[PBE] In2STe, nanosheet (remark: doubtful: it includes the strain energy of another functional's geometry): ΔE_mix vs. isostructural 2D InS and 2D InTe = 5.056 meV per atom